[r²SCAN] B₃Ga₁₀Mg₂N₃P₁₂ (P1), dopants on nearby sites: minimum distance between the two magnesium atoms = 3.123 Å
[GGA-PBEsol] Na9Li6Mg (Pm-3m), far pair: minimum distance between the two magnesium atoms = 7.767 Å
[r²SCAN+rVV10] Ge₂MgSb₇Te₁₄ (Cm), well-separated dopants: minimum distance between the two magnesium atoms = 7.713 Å